Computed values

r2SCAN run on V2W2FeB4 (No. 12) finished: enthalpy of formation = -0.60 eV per atom
HSE06+D3 run on SnGeSeS (R3m) finished: enthalpy of formation = -0.33 eV per atom
r2SCAN run on K3Na3Sc2In4O12 (No. 12) finished: enthalpy of formation = -2.23 eV per atom
HSE06 run on Li2ZnGa2O5 (Cmc21) finished: enthalpy of formation = -1.98 eV per atom